Calculated properties

## the gas-phase dissociative ionization e⁻ + Sn(OH)(iPr-amd) → Sn(iPr-amd)⁺ + OH + 2 e⁻, iPr-amd: N,N'-diisopropylacetamidinato
PBE0-D3(BJ)//ωB97X-D3(BJ) results
remark: not checked against measurements
thermochemical threshold at 0 K: 9.30 eV

## gas-phase dissociative ionization e⁻ + AsMe2(SiMe3) → AsMe(SiMe3)⁺ (rearranged) + CH3 + 2 e⁻
CCSD(T)//ωB97X-D3(BJ) results
remark: not checked against measurements
thermochemical threshold at 0 K: 9.98 eV

## the gas-phase ion-pair formation e⁻ + Ru(acac)2(cod) → Ru(acac)(cod)⁺ + acac⁻ + e⁻, acac: acetylacetonato, cod: 1,5-cyclooctadiene
ωB97M-V//ωB97X-D3(BJ) results
remark: not checked against measurements
thermochemical threshold at 0 K: 6.76 eV

## gas-phase dissociative ionization e⁻ + GaCl(NEt2) → Ga(NEt2)⁺ + Cl + 2 e⁻
CCSD(T)//ωB97X-D3(BJ) results
remark: not checked against measurements
thermochemical threshold at 0 K: 9.81 eV

## gas-phase dissociative electron attachment e⁻ + SiCl2(OtBu) → SiCl2⁻ + OtBu
CCSD(T)//ωB97X-D3(BJ) results
remark: not checked against measurements
thermochemical threshold at 0 K: 2.01 eV

## gas-phase dissociative ionization e⁻ + Cu(hfac)2 → Cu(hfac)⁺ + hfac + 2 e⁻, hfac: hexafluoroacetylacetonato
PBE0-D3(BJ)//ωB97X-D3(BJ) results
remark: not checked against measurements
thermochemical threshold at 0 K: 11.97 eV

## the gas-phase dissociative ionization e⁻ + Co(acac)(C2H4) → Co(acac)⁺ + C2H4 + 2 e⁻, acac: acetylacetonato
PBE0-D3(BJ)//ωB97X-D3(BJ) results
remark: not checked against measurements
thermochemical threshold at 0 K: 8.24 eV

## gas-phase dissociative ionization e⁻ + TaO(OH)(OtBu)2 → Ta(OH)(OtBu)2 + O⁺ + 2 e⁻
r²SCAN-D4//ωB97X-D3(BJ) results
remark: not checked against measurements
thermochemical threshold at 0 K: 21.96 eV

## the gas-phase dissociative electron attachment e⁻ + SeH(NEt2) → SeH + NEt2⁻
ωB97M-V//ωB97X-D3(BJ) results
remark: not checked against measurements
thermochemical threshold at 0 K: 1.29 eV

## gas-phase dissociative electron attachment e⁻ + Mg(SiMe3)2 → Mg(SiMe3)⁻ + SiMe3
ωB97M-V//ωB97X-D3(BJ) results
remark: not checked against measurements
thermochemical threshold at 0 K: 1.41 eV

## the gas-phase dissociative electron attachment e⁻ + LaCl2(OSiMe3) → LaCl(OSiMe3) + Cl⁻
r²SCAN-D4//ωB97X-D3(BJ) results
remark: not checked against measurements
thermochemical threshold at 0 K: 1.66 eV

## gas-phase dissociative electron attachment e⁻ + La(NH2)(OEt)2 → La(OEt)2 + NH2⁻
ωB97M-V//ωB97X-D3(BJ) results
remark: not checked against measurements
thermochemical threshold at 0 K: 3.27 eV